First-principles data

orthorhombic CoNi2Si6 (Immm, No. 71), -1% [100] uniaxial strain by DFT-PBEsol -> distance from Si to its farthest first-shell neighbor 2.329 Å
In2AlAsSb2 (P3m1), at 2 GPa by DFT-PBEsol (remark: without LO-TO splitting) -> maximum zone-center phonon frequency (no LO-TO splitting) 355 cm-1